gaseous Al(acac)(CH3)2, 10 Pa in 100 Pa of N2, acac: acetylacetonate; unimolecular rate theory on CCSD(T)//PBE0-D3(BJ) (remark: the same calculation in ωB97M-V missed its lab check on main-group rates); base-10 logarithm of the total one-step unimolecular dissociation rate in s⁻¹ at 100 °C -19.3; base-10 logarithm of the total one-step unimolecular dissociation rate in s⁻¹ at 200 °C -12.6; base-10 logarithm of the total one-step unimolecular dissociation rate in s⁻¹ at 300 °C -8.1; base-10 logarithm of the total one-step unimolecular dissociation rate in s⁻¹ at 400 °C -5.0; T$_{dec}$ (total one-step unimolecular decomposition rate = 0.01 s⁻¹) 525 °C